First-principles data

Within HSE06, Nb3N2 (Immm) (temperature: 60) (remark: without scattering by electrons; metallic, and in good metals electrons carry most of the heat; the lattice part leaves out scattering by electrons, so may be too high) is found to have a largest principal value of the lattice thermal conductivity tensor at 60 K (HSE06, phonon BTE) of 205.16 W/m·K, an orientation-averaged phonon thermal conductivity at 60 K excluding phonon-isotope scattering (BTE with the HSE06 hybrid functional) of 185.05 W/m·K, a lattice thermal conductivity along the a axis at 60 K from the Boltzmann transport equation with HSE06 of 193.12 W/m·K, a lattice contribution to the thermal conductivity along b at 60 K (Boltzmann transport, HSE06 hybrid functional) of 156.69 W/m·K and a κL along c at 60 K (HSE06, phonon BTE) of 205.16 W/m·K.